Computed values

With PET-OMat-S (machine-learned potential), we obtain for MoCo5 [Cmmm] (remark: without LO-TO splitting) an ω_max(Γ) of 253 cm-1.
With rVV10, we obtain for C10H12N2 [Cc] (pressurized to 0.5 GPa) (remark: without LO-TO splitting) an ω_max(Γ) of 3109 cm-1.
Calculations on ZnNi2Br6 [P-31m] with rVV10 (remark: without LO-TO splitting) yield an ω_max(Γ) of 196 cm-1.
With PET-OMat-S (machine-learned potential), we obtain for La2Ni4GaAl3 [P-4m2] (remark: without LO-TO splitting) an ω_max(Γ) of 314 cm-1.